Task: estimate the DD-PBE0 on HSE06 geometries result for Rh on Al's site in alpha-Al2O3 in R-3c (charge +1, spin 1/2, about C1 symmetry, nucleus: Al with 6 O at 1.83 to 2.01 Å, 2.84 Å from the atom with the most spin) (remark: the isotropic part lacks core polarization).
Answer: isotropic ²⁷Al HFCC 5.35 MHz and axial part b of the aluminum-27 hyperfine interaction (A∥ = A_iso + 2b) 1.02 MHz